- SiO2(101) (α-cristobalite, 4.9 single silanols/nm²), band of the O-C stretch of CH3 bonded to O (mixed with the skeletal bend at Si bonded to C and three O; 2 modes per cell) at the reacting site after the step O-H* + Si(nPr)(OMe)3 → O-Si(nPr)(OMe)2* + MeOH, 1.6 nm² supercell: PBEsol (remark: the product may have lower forms) mean bond distance of the stretching bonds 1.431 angstrom